formula, case, method, remark, C_Q(⁷¹Ga) [MHz], electric field gradient asymmetry parameter
InGaZnO4 quenched into the amorphous state at 3 K ps⁻¹, "Ga atom (bonded to 4 O; 2.89 Å from the defect) at an O vacancy holding two H (charge +2; as one H on metal and a hydroxyl; the missing O was bonded to 3 Ga; nearest metals Ga at 1.6 Å, Ga at 2.1 Å, Ga at 2.7 Å, Ga at 2.9 Å and In at 3.4 Å)", r²SCAN, such values missed their lab check; a learned potential made the glass; includes a lasting rearrangement of the glass, 17.3, 0.75